Calculated properties

orthorhombic Cl6 Cs2 Rb1 U1 (space group Pmmn, #59) by r2SCAN+U -> ⟨q_Bader⟩(Cs) 0.90 e, ⟨q_Bader⟩(Rb) 0.87 e, ⟨q_Bader⟩(U) 2.12 e, ⟨q_Bader⟩(Cl) -0.80 e
monoclinic Cr2 Sc1 Se6 Tl3 (space group C2/m, #12) by DFT-r2SCAN -> atomic volume 24.4 A^3/atom
cubic C1 Y6 Zn23 (space group Fm-3m, #225) by DFT-r2SCAN -> color coordinate L* 80, a* coordinate in CIELAB color space 2, b* value -2, C* value in CIELAB color space 3
EuPdIn2 (space group Cmcm) by DFT-r2SCAN -> Fermi-level density of states 0.59 per eV per atom
monoclinic H1 K2 Sb1 Zn1 (space group P2_1/m, #11) by r2SCAN+rVV10 -> Zn–H nearest-neighbor distance 1.67 Å, Zn–Sb nearest-neighbor distance 2.60 Å, K–H nearest-neighbor distance 2.76 Å
rhombohedral Ge3 P1 Se3 Y8 (space group R-3m, #166) by r2SCAN+rVV10 -> zz component of the Ge electric-field-gradient tensor in its principal axis system 1.92 ×10²¹ V/m², EFG asymmetry parameter η at the Ge site 0.06, absolute value of the nuclear quadrupole coupling constant of germanium 9.09 MHz, highest-frequency Ge NQR line 1.51 MHz, zz component of the P electric-field-gradient tensor in its principal axis system 0.72 ×10²¹ V/m², EFG asymmetry parameter η at the P site 0.00
monoclinic Na2Co2TeO6 by r2SCAN+U -> number of electrons in occupied 2p states per O atom 5.1, occupied O 2p band center relative to the valence band maximum -3.32 eV
HfCrC (space group P-62m) by DFT-r2SCAN -> ω_p 2.36 eV, root mean square (RMS) electron velocity on the Fermi surface 3.02 ×10⁵ m/s, ρ_0λ product 28.8 ×10⁻¹⁶ Ω m², minimum plasma frequency 1.67 eV, plasma frequency along the direction where it is highest 3.33 eV, figure of merit ρλ along the optimal transport axis 14.0 ×10⁻¹⁶ Ω m²
rhombohedral Br8 V3 (space group R-3m, #166) by r2SCAN+U+rVV10 -> zz component of the V electric-field-gradient tensor in its principal axis system -3.13 ×10²¹ V/m², EFG asymmetry parameter η at the V site 0.01, absolute value of the nuclear quadrupole coupling constant of vanadium 3.94 MHz, highest-frequency V NQR line 0.843 MHz
tetragonal Rh1 Ta2 Ti2 (space group I4/mmm, #139) by DFT-r2SCAN -> unscreened plasma energy of the conduction electrons 5.33 eV, smallest principal Drude plasma energy ħω_p 2.95 eV, energy of the lowest plasmon mode 13.49 eV, LSPR quality factor −ε′/ε″ (λ = 633 nm) 0.33, fraction of incident sunlight absorbed by an opaque specimen 35 %, luminous transmittance T_lum for a 10 nm thin film 22 %
CaPtAl2 (space group R3m) by DFT-r2SCAN -> unscreened plasma energy of the conduction electrons 5.35 eV, smallest principal Drude plasma energy ħω_p 4.64 eV, energy of the lowest plasmon mode 13.72 eV, LSPR quality factor −ε′/ε″ (λ = 633 nm) 0.46, fraction of incident sunlight absorbed by an opaque specimen 40 %, luminous transmittance T_lum for a 10 nm thin film 41 %
orthorhombic Au1 Ca1 Cd1 In1 (space group Cmc2_1, #36) by DFT-r2SCAN -> zz component of the In electric-field-gradient tensor in its principal axis system -5.78 ×10²¹ V/m², EFG asymmetry parameter η at the In site 0.60, absolute value of the nuclear quadrupole coupling constant of indium 108 MHz, highest-frequency In NQR line 17.5 MHz